lead polonide (PbPo) (Fm-3m, no. 225) | G0W0@r²SCAN | electron complexity factor (G0W0) 16.1 | me* (G0W0, lightest direction) 0.10 m₀ | G₀W₀ conduction-band effective mass in the heavy-mass direction 0.10 m₀ | assured Fermi surface complexity factor for electrons from G0W0 16.1 | assured electron density-of-states effective mass (G0W0) 0.63 m₀